Computed values

short-circuited Mo(110)/wurtzite AlN(0001)/Mo(110) capacitor, film: 8 cation layers, single domain, electrodes: BCC Mo strained to film, interfaces: abrupt
functional: PBEsol on r²SCAN+rVV10 geometries
remark: the same calculation in r2SCAN+rVV10 missed its lab check; includes any change in the interface's bonding
Φ$_{n}$(P away from electrode) − Φ$_{n}$(P toward electrode): -0.59 eV

P4mm PbTiO$_{3}$(001) ferroelectric capacitor with SrO-terminated SrRuO$_{3}$(001) top and bottom electrodes in short circuit, ferroelectric thickness 17 cation layers, TiO$_{2}$ terminal planes, -3% strain along both in-plane axes, cubic perovskite SrRuO$_{3}$ contacts strained to match the film, ideally abrupt interfaces, one domain
functional: RPBE on r²SCAN+rVV10 geometries
remark: the same calculation in r2SCAN+rVV10 missed its lab check; sensitive to spin; carriers spilled into the film in r2SCAN+rVV10, so barriers and fields reflect a pinned band edge, not the interface; includes any change in the interface's bonding
Φ$_{n}$(P away from electrode) − Φ$_{n}$(P toward electrode): 2.45 eV